Computed values

Calculations on HfSn3SSe7 [P3m1] (-1.2% biaxial strain in the (0001) plane) with r2SCAN+D3(BJ) yield an ε<sub>zz</sub> (z normal to the (0001) plane) of 0.815 %.
Calculations on rhombohedral ordered In<sub>0.5</sub>GaAl<sub>0.5</sub>O<sub>3</sub> [R-3, no. 148] (-0.75% biaxial strain in the (0001) plane) with r²SCAN yield an ε<sub>zz</sub> (z normal to the (0001) plane) of 0.443 %.
Calculations on trigonal Ga<sub>6</sub>N<sub>2</sub>P<sub>3</sub>As [P3m1, no. 156] (+2% biaxial strain in the (0001) plane) with r²SCAN yield an ε<sub>zz</sub> (z normal to the (0001) plane) of -0.822 %.
Calculations on trigonal Mg<sub>5</sub>CaP<sub>4</sub> [P-3m1, no. 164] (+0.8% biaxial strain in the (0001) plane) with r²SCAN yield an ε<sub>zz</sub> (z normal to the (0001) plane) of -0.436 %.
With r²SCAN, we obtain for rhombohedral Hg<sub>6</sub>MgSe<sub>5</sub>Te<sub>2</sub> [R3m, no. 160] (-0.8% biaxial strain in the (0001) plane) an ε<sub>zz</sub> (z normal to the (0001) plane) of 0.709 %.
With r²SCAN, we obtain for wurtzite AlSb [P6<sub>3</sub>mc, no. 186] (+1.5% biaxial strain in the (0001) plane) an ε<sub>zz</sub> (z normal to the (0001) plane) of -0.626 %.
Calculations on trigonal Mn<sub>6</sub>N [P-31m, no. 162] (-1.6% biaxial strain in the (0001) plane) with r²SCAN yield an ε<sub>zz</sub> (z normal to the (0001) plane) of 1.421 %.
With rVV10, we obtain for rhombohedral Bi<sub>2</sub>SnSe<sub>2</sub>Te<sub>2</sub> [R3m, no. 160] (+1.6% biaxial strain in the (0001) plane) an ε<sub>zz</sub> (z normal to the (0001) plane) of -1.833 %.